1. O6 V1 W1 Zn2 (space group P2₁/c): r2SCAN+U rate of change of the band gap with pressure -5.1 meV/GPa, calculated volume deformation potential of the band gap aV 1.04 eV, calculated slope of the minimum direct gap vs. ln(V/V0) -0.12 eV, fractional change in magnetic moment per fractional change in volume 0.30, bulk modulus 204 GPa
2. Sb3 Ti5 Zn1 (space group P6₃/mcm): r²SCAN worst-axis ρ0λ 29.0 ×10⁻¹⁶ Ω m²
3. CsYMgCl6 (space group P312): r2SCAN+rVV10 energy above the ground-state hull 40 meV per atom, cohesive energy per atom 4.13 eV atom⁻¹, density 2.57 g cm⁻³
4. Al7 Au4 Sr3 (space group C2/m): r²SCAN real part of the dielectric constant at a wavelength of 633 nm -8.7, imaginary relative permittivity (2nk) at 633 nm 20